Calculated properties

At the rev-vdW-DF2//r²SCAN+rVV10 level, the reaction OH* + H2O2 → OOH* + H2O (surface group's replacement) on hydroxylated (111) surface of bixbyite-type In₂O₃, bearing 3.4 bridging OH groups per square nanometre (1.78 nm² surface cell) (remark: not checked against measurements) shows an adsorption energy prior to reaction, negative for binding of -1.32 eV, a net reaction energy including product desorption, from separated reactants to separated products of -0.33 eV, an E_rxn with the gaseous product still adsorbed, relative to the separated reactants of -0.95 eV and a desorption energy of the volatile product of 0.62 eV.

According to r²SCAN+rVV10, the reaction Si-O + HCl → Si-Cl + H-O of one molecule with one Si-O bond in amorphous SiOₓ with x = 1.75 (modelled as Si40O70) (at one 1.62 Å bond picked as typical, with the attacked Si bonded to 3 O and 1 Si, and the leaving O to 2 Si at an angle of 156° to the bond) (remark: barely checked against measurements; the glass is a bond-switching model; probably about 0.2 eV too low, to judge by coupled cluster on molecules) has a TS energy (relative to the isolated molecule and bare glass) of 2.11 eV and an activation energy Ea from the lowest-energy pre-reaction state at the bond of 1.25 eV.

According to HSE06, the La_{Zr}–Ta_{Zr} center in monoclinic zirconium oxide (charge +1, spin 1/2, about C1 symmetry, nucleus: O with 1 Ta at 2.02 Å, 1 Zr at 2.08 Å, 1 O at 2.09 Å and 1 La at 2.40 Å, 2.09 Å from the atom with the most spin) (remark: a lower, rearranged state exists) has a p-orbital spin population in the atom's PAW sphere of 0.343 electrons.

At the r²SCAN+rVV10 level, the reaction Ba(NMe2)* + F* + HNMe2(g) → Ba(NMe2)2* + HF(g) at a top Ba atom (originally bonded to 7 F) on BaF₂(111) facet (1.48 nm² surface cell) (remark: not checked against measurements) shows a reaction energy of the ligand's uptake of 2.19 eV.

According to RPBE on rescaled r²SCAN geometries, (0001) cleavage through a layer of substitutional Ag on Ru sites in ruthenium metal (#194) (Γ_Ag = 3.95 nm⁻² (1 per 4 primitive 2D cells), cell charge q = 0, cleaved between atomic planes spaced by 2.13 Å) (remark: the same calculation in r2SCAN missed its lab check) has a change in relaxed ideal work of fracture per Ag atom (energy at the new surface minus that in the bulk, negative if embrittling) of -1.74 eV and a relative change in relaxed work of separation with respect to the pure crystal of -22.1 %.

According to optB86b-vdW, a bilayer of BiTeI (I-Bi-Te from the bottom) on BiTeI (Te-Bi-I from the bottom) sliding from AbC AcB to AbC BaC stacking (stacking notation starts at the bottom, capitals mark anions) (remark: the same calculation in r2SCAN+rVV10 missed its lab check; sensitive to the choice of valence shells) has a shear domain-wall width w from the Frenkel-Kontorova (FK) model of 3.03 nm.

At the HSE06 level, a Cl_{N} center in 2H-aluminium nitride (overall spin moment 1 μB when the defect charge is +1, 0 μB when it is 0, metastable arrangement when it is 0) (remark: such values missed their lab check) shows a Franck–Condon energy EFC in final charge state +1, from the ground-state geometry of initial charge state 0 of 1.15 eV, a Huang–Rhys factor S for relaxation in charge state +1 from the geometry of charge state 0 of 18, an effective harmonic phonon energy of the q = +1 potential energy curve in the +1/0 configuration coordinate diagram of 58 meV, a Franck–Condon energy EFC in final charge state 0, from the ground-state geometry of initial charge state +1 of 0.87 eV, a Huang–Rhys factor S for relaxation in charge state 0 from the geometry of charge state +1 of 13 and an effective harmonic phonon energy of the q = 0 potential energy curve in the +1/0 configuration coordinate diagram of 60 meV.

According to harmonic transition-state theory on RPBE//rev-vdW-DF2, Al(CH₃CH(CH₂)CH₃)(Cp)(ads) → Al(CH₃CH(CH₂)CH₃)(ads) + Cp(ads) on NiAl(100) (Al termination) (remark: an adsorbate's ring lies on the surface, and has nearly left its metal; no saddle, as the path falls straight to the products) has a 200 °C forward rate constant, log10(k/s⁻¹) of 11.6, a 300 °C forward rate constant, log10(k/s⁻¹) of 12.0 and a 400 °C forward rate constant, log10(k/s⁻¹) of 12.2.